We ran RPA@PBEsol//r²SCAN+rVV10 on NH3 on α-cristobalite SiO2(101) with 4.9 Si-H/nm² (0.61 intact molecules per nm²) (remark: not checked against measurements) and found that its E_ad (negative values indicate attraction to the surface) is -0.15 eV.